Calculated properties

The reaction [CHO2]* + MoO2Cl2 → Cl* + [CHO2]MoO2Cl at a full inhibitor layer of HCOOH (bound by HCOOH + NH2* → CHO2* + NH3; 4.3 per nm²) on NH2/NH-terminated amorphous Si3N4 (4.3 NH2/nm², 4.3 NH/nm²) (1.16 nm² cell, gas at 10 Pa) was studied in transition-state theory on rev-vdW-DF2//r2SCAN+rVV10 (remark: not checked against measurements; from a constrained structure, not a true saddle; its edge-sharing tetrahedra may be unusually reactive; one patch of a glass that a learned potential made; the slab has a lower form; with estimated vibrations), where its Arrhenius activation energy of the surface reaction starting from the adsorbed state at 400 °C equals 0.51 eV, its decadic logarithm of the rate coefficient in s⁻¹ for reaction out of the adsorbed state at 400 °C equals 9.4 and its log10 of the reaction probability at 400 °C equals -3.5.
Within transition-state theory on r2SCAN+rVV10, the reaction O-H* + Mo(C6H6)2 → O-Mo(C6H6)(C6H6·H)* at a full inhibitor layer of (dimethylamino)trimethylsilane (bound by SiMe3(NMe2) + H* → SiC3H9* + C2H7N; 2.8 per nm²) on amorphous SiO2 with 4.1 OH per nm² (1.45 nm² cell, gas at 10 Pa) (remark: not checked against measurements; a spectator ligand has slipped on or left its metal; one patch of a glass that a learned potential made; the slab has a lower form; with estimated vibrations) is found to have an Arrhenius activation energy of the surface reaction starting from the adsorbed state at 250 °C of 3.27 eV, a log10 A (s⁻¹), reaction from the adsorbed state, 250 °C of 12.0, a decadic logarithm of the rate coefficient in s⁻¹ for reaction out of the adsorbed state at 250 °C of -19.5 and a log10 of the rate constant of the reverse reaction in s⁻¹ at 250 °C of 3.5.
Within transition-state theory on r2SCAN+rVV10, the reaction Ru(EtCp)2 → C14H17Ru* + H* (by C-H scission; Ru(EtCp)2 = bis(ethylcyclopentadienyl)ruthenium) at a full inhibitor layer of aniline (bound by aniline → C6H6N* + ½ H2; 2.6 per nm²), less one molecule per cell, on bare Mo(110) (1.54 nm² cell, gas at 10 Pa) (remark: not checked against measurements; with estimated vibrations) is found to have an Arrhenius activation energy of the surface reaction starting from the adsorbed state at 250 °C of 0.11 eV, a log10 A (s⁻¹), reaction from the adsorbed state, 250 °C of 13.1, a decadic logarithm of the rate coefficient in s⁻¹ for reaction out of the adsorbed state at 250 °C of 12.0, a log10 of the rate constant of the reverse reaction in s⁻¹ at 250 °C of 2.2 and a log10 of the reaction probability at 250 °C of 0.0.
Within transition-state theory on rev-vdW-DF2//r2SCAN+rVV10, the reaction HfCl4 → HfCl3* + Cl* at a full inhibitor layer of 2,2,6,6-tetramethyl-3,5-heptanedione (enol) (bound by Hthd → C11H19O2* + ½ H2; 1.3 per nm²), less one molecule per cell, on bare Cu(111) slab (1.48 nm² cell, gas at 10 Pa) (remark: not checked against measurements; with estimated vibrations) is found to have an Arrhenius activation energy of the surface reaction starting from the adsorbed state at 250 °C of 0.18 eV, a decadic logarithm of the rate coefficient in s⁻¹ for reaction out of the adsorbed state at 250 °C of 11.4, a log10 of the rate constant of the reverse reaction in s⁻¹ at 250 °C of 11.5 and a log10 of the one-way (forward) rate per site in s⁻¹ at 250 °C, with no reverse reaction of 4.1.
The reaction F* + aniline → NHPh* + HF on amorphous HfO2 with 6.7 × 10¹⁴ F atoms/cm² (1.19 nm² cell, gas at 10 Pa) was studied in transition-state theory on HSE06-D3(BJ)//r2SCAN+rVV10 (remark: r2SCAN+rVV10 missed its lab check on sticking probabilities; includes a rearrangement of the surface; one patch of a glass that a learned potential made; the slab has a lower form), where its Arrhenius activation energy of the surface reaction starting from the adsorbed state at 250 °C equals 2.07 eV and its decadic logarithm of the rate coefficient in s⁻¹ for reaction out of the adsorbed state at 250 °C equals -7.4.
The reaction O-H* + HfCl4 → O-HfCl3* + HCl on amorphous Al2O3 with 7.2 OH per nm² (1.11 nm² cell, gas at 10 Pa) was studied in transition-state theory on ωB97M-V//r2SCAN+rVV10 (remark: r2SCAN+rVV10 missed its lab check on sticking probabilities; includes a surface proton's move; one patch of a glass that a learned potential made; other bonds change too; the saddle may be that of another motion; the slab has a lower form), where its Arrhenius activation energy of the surface reaction starting from the adsorbed state at 250 °C equals 0.85 eV and its decadic logarithm of the rate coefficient in s⁻¹ for reaction out of the adsorbed state at 250 °C equals 6.2.
Within transition-state theory on rev-vdW-DF2//r2SCAN+rVV10, the reaction MoF6 → MoF5* + F* at a full inhibitor layer of butanethiol (bound by BuSH → C4H9* + S* + ½ H2; 2.7 per nm²) on bare W(110) slab (1.48 nm² cell, gas at 10 Pa) (remark: not checked against measurements; a higher saddle may lie on the way; an unconfirmed saddle; its electronic state is in doubt; the inhibitors move aside, over an unknown barrier; with estimated vibrations) is found to have an Arrhenius activation energy of the surface reaction starting from the adsorbed state at 400 °C of 0.21 eV, a decadic logarithm of the rate coefficient in s⁻¹ for reaction out of the adsorbed state at 400 °C of 11.7, a log10 of the rate constant of the reverse reaction in s⁻¹ at 400 °C of 9.0 and a log10 of the one-way (forward) rate per site in s⁻¹ at 400 °C, with no reverse reaction of 4.1.
Within transition-state theory on r2SCAN+rVV10, the reaction HfCp(NMe2)3 → C11H22HfN3* + H* (by C-H scission; HfCp(NMe2)3 = (cyclopentadienyl)tris(dimethylamido)hafnium) at a full inhibitor layer of benzaldehyde (bound by benzaldehyde → C7H5O* + ½ H2; 2.5 per nm²), less one molecule per cell, on bare Ru(0001) (1.57 nm² cell, gas at 10 Pa) (remark: not checked against measurements; an unconfirmed saddle; with estimated vibrations) is found to have an Arrhenius activation energy of the surface reaction starting from the adsorbed state at 250 °C of 0.46 eV, a log10 A (s⁻¹), reaction from the adsorbed state, 250 °C of 8.4, a decadic logarithm of the rate coefficient in s⁻¹ for reaction out of the adsorbed state at 250 °C of 3.9, a log10 of the rate constant of the reverse reaction in s⁻¹ at 250 °C of 7.9 and a log10 of the reaction probability at 250 °C of -4.7.